First-principles data

| Compound | System | Method | Remark | Core-level C 1s binding energy (from the vacuum level of the adsorbate-free surface, calibrated to one measured line) [eV] |
|---|---|---|---|---|
| dried amorphous SiO2, with strained, exposed Si and 1.4 free OH per nm² | C atom (in C4H8O; bonded to H, O and C, and to O of the surface) of reacted butanal (inserted into a surface Si-O bond), coverage 0.69 per nm² | HSE06 ΔSCF on r2SCAN+rVV10 geometries | its lab check passed, but had no case like this; one small patch, and a learned potential made the glass; the surface is metastable, as it has a lower form; other products may be lower | 294.02 |